Calculated properties

HSEsol predicts that LaZnGe (No. 187) has a density of states within about 0.4 eV of the Fermi level of 0.496 states/eV per atom and a highest zone-centre vibration of the computed cell of 247.1 cm⁻¹. HSE12s+SOC predicts that Ta₂O₃ (No. 15) has a density of states within about 0.2 eV of the Fermi level of 0.125 states/eV per atom. vdW-DF3-opt1 gives CsNaS (P-6m2) a hole mass (harmonic mean over directions) of 0.727 m_e, a shear modulus (Hill average) of 11.02 GPa, a Young's modulus (Hill average) of 28.33 GPa, an elastic constant C11 of 45.83 GPa and an elastic constant C12 of 23.62 GPa. PBEsol predicts that B20 NiSi (P213) (+2.4% uniaxial strain along [111], other dimensions held) has a density of states within about 0.2 eV of the Fermi level of 0.346 states/eV per atom, an energy relative to the unstrained cell of 5.802 meV/atom and a uniaxial stress, positive in tension of 6.614 GPa. LDA predicts that Sc2SnAs (R-3m) has a density of states within about 0.2 eV of the Fermi level of 0.387 states/eV per atom and a mean Fermi velocity of 4.823 10⁵ m/s. SevenNet-0 (machine-learned potential) gives CsRbAu₂O₄ (No. 38) a lowest optical phonon at the zone centre (negative if imaginary) of 42.41 cm⁻¹. PBEsol predicts that Na₂Li₂SnO₄ (No. 12) (remark: without LO-TO splitting) has a highest zone-center phonon frequency of 586 cm-1. LDA gives NaLi₂AcP₂ (No. 164) (-1.5% biaxial strain in the (0001) plane) a theoretical smallest direct gap of 0.974 eV.